Formula	Space group	Case	Method	Remark	Result
Ni₆Ge₂B(10-11) surface	#189	ISPIN = 1	r²SCAN	-	surface energy 1.9 J m⁻²
HfGe₂F₈	#12	-	r2SCAN+rVV10	-	total magnetic moment per atom 0.0 Bohr magnetons per atom
Rb₂PdGeO₄	#86	-	r²SCAN	-	high-frequency dielectric constant ε∞ (r2SCAN) 3.01
ordered Hf₀.₂₅Ti₀.₇₅C	#166	neutral carbon monovacancy (V(C))	r2SCAN with the RPA's correction	-	RPA-corrected E_f(VX) for the most electronegative element X 0.89 eV
Ni₃Sn(11-20) surface	#194	ISPIN = 1	r²SCAN	-	work function φ 4.3 eV
NiGaSn(01-12) surface	#166	ISPIN = 1	GGA-PBEsol	-	work function φ 4.5 eV
Zn₄O₃S	#121	-	HISS	-	band gap calculated with HISS 3.12 eV; calculated HISS minimum direct gap minus fundamental gap 0.00 eV
MnIn₁₄TcO₂₄	#2	-	r²SCAN	-	rigidity modulus 63 GPa; Young's modulus (Y) 168 GPa
Hf₂Al₃C₄(0001) surface	#194	-	learned potential, on a structure that it relaxed and DFT didn't	-	machine-learning force field (MLFF) adsorption energy ΔE_ads of O at a geometry relaxed only with the MLFF -1.62 eV
SrCuGaTeO₆	#2	-	r2SCAN+U	-	calculated minimum direct band gap 0.59 eV
Ta₃GaSi₅	#5	-	r²SCAN	-	calculated energy gap 0.0 eV
Pd₃Se₂	#155	-	r2SCAN+rVV10	-	rigidity modulus 33 GPa; Young's modulus (Y) 91 GPa
Mo₂Si₂Te₇	#5	-	r2SCAN+rVV10	-	calculated minimum direct band gap 1.22 eV; calculated energy gap including spin-orbit interaction 1.08 eV
Mo₁₃N₂₄(0001) surface	#166	-	r2SCAN+rVV10	-	surface energy 2.2 J m⁻²
Sr₂SnO₃	#14	-	derived from HSE06, and from the study of doping limits (r2SCAN, against HSE06's band edges)	-	energy span from the hole-doping limit to the electron-doping limit 1.50 eV
TmTi30C31	R-3	-	r²SCAN	4f moments left out	total magnetic moment per atom 0.0 Bohr magnetons per atom